First-principles data

AuIn2Sb2 [P-1], Au_In (q = 0) defect, 30-atom simulation cell, with respect to the elemental phases by rSCAN (remark: doubtful: it includes the strain energy of another functional's geometry) → formation energy 0.1 eV
NaLaOSe [R3m], Cu_i (q = 0) defect, 28-atom simulation cell, with respect to the elemental phases by DFT (PBEsol) (remark: doubtful: it includes the strain energy of another functional's geometry) → formation energy 2.1 eV
Hg3Zn2CdS3Se3 [P31m], S_Se (q = 0) defect, 36-atom simulation cell, with respect to the elemental phases by RPBE (remark: doubtful: it includes the strain energy of another functional's geometry) → formation energy -0.3 eV
GeSi2N4 [I-42d], Si_Ge (q = 0) defect, 28-atom simulation cell, with respect to the elemental phases by PET-OMat-S (machine-learned potential) → formation energy -2.2 eV
Al5PSbAs3 [P1], v_Al (q = 0) defect (next to 2 As and 2 Sb), 30-atom simulation cell, with respect to the elemental phases by DFT (PBEsol) → formation energy 2.6 eV
GaAlO3 [R-3], v_Ga (q = 0) defect, 40-atom simulation cell, with respect to the elemental phases by r2SCAN meta-GGA → formation energy 9.6 eV
In2SeS, S_Se (q = 0) defect in a sheet, 36-atom simulation cell, with respect to the elemental phases by MACE-MPA-0 (machine-learned potential) → formation energy -0.1 eV
GeSi3O8 [P2/m], v_Si (q = 0) defect (site 1 of 2), 48-atom simulation cell, with respect to the elemental phases by SevenNet-l3i5 (machine-learned potential) → formation energy 14.0 eV
Sn2CGe [R3m], v_Ge (q = 0) defect, 28-atom simulation cell, with respect to the elemental phases by PET-OMAD-S (machine-learned potential) → formation energy -0.4 eV
CrF3 [R-3c], v_Cr (q = 0) defect, F-rich limit, 32-atom supercell by DFT (PBE) (remark: doubtful) → formation energy -3.8 eV
Cu [Fm-3m], neutral C interstitial, 27-atom cell, from the pure elements by PET-OMat-S (machine-learned potential) → formation energy 2.5 eV
ZrTaAlC [P-3m1], neutral Al interstitial, 32-atom cell, from the pure elements by DFT (PBEsol) (remark: doubtful: it includes the strain energy of another functional's geometry) → formation energy 0.4 eV
V2H [I41/amd], neutral C interstitial, 24-atom cell, V-rich by DFT (PBE) (remark: doubtful: it includes the strain energy of another functional's geometry) → formation energy -0.5 eV
Mg2ZnO3 [P-3m1], H_i (q = 0) defect, in-plane biaxial strain of +3%, (0001) orientation (pseudocubic {111}), 24-atom simulation cell, elemental phases as reference by LAK (remark: doubtful: it includes the strain energy of another functional's geometry) → formation energy 3.5 eV
GeS [R3m], v_S (q = 0) defect, Ge-rich limit, 32-atom supercell by optB86b-vdW (remark: doubtful: it includes the strain energy of another functional's geometry) → formation energy 1.3 eV
Zn2PBr [R3m], v_Zn (q = 0) defect (3-fold site), 28-atom simulation cell, with respect to the elemental phases by PET-OMat-S (machine-learned potential) → formation energy 2.8 eV
NbW2MoSe8 [Pmm2], Nb_i (q = 0) defect, 24-atom simulation cell, with respect to the elemental phases by r2SCAN+rVV10 (remark: doubtful: the cells may differ in a second way, such as a distortion that only some of them made, so their differences needn't come from the stated change) → formation energy 1.0 eV
InAlSb2 [P3m1], Al_Sb (q = 0) defect (site 6 of 6), 36-atom simulation cell, with respect to the elemental phases by MACE-MPA-0 (machine-learned potential) → formation energy 1.5 eV
inverse perovskite Sc3AlC, v_C (q = 0) defect, 40-atom simulation cell, with respect to the elemental phases by SevenNet-0 (machine-learned potential) → formation energy 2.1 eV
KBi2 [Fd-3m], v_K (q = 0) defect, Bi-rich limit, 24-atom supercell by PET-OMat-S (machine-learned potential) → formation energy 0.3 eV
GeSi5N8 [I-4], Ge_Si (q = 0) defect (site 2 of 2), 28-atom simulation cell, with respect to the elemental phases by DFT (PBEsol) → formation energy 2.3 eV
Ge3SiO8 [Immm], neutral O vacancy (site 1 of 3), 36-atom cell, from the pure elements by DFT (PBE) → formation energy 4.3 eV
InAlPAs [Pm], v_P (q = 0) defect (site 1 of 3), 24-atom simulation cell, with respect to the elemental phases by r2SCAN meta-GGA (remark: doubtful) → formation energy 3.7 eV
W2MoSi6 [C222], v_W (q = 0) defect, 36-atom simulation cell, with respect to the elemental phases by DFT-LDA (remark: doubtful: it includes the strain energy of another functional's geometry) → formation energy 2.5 eV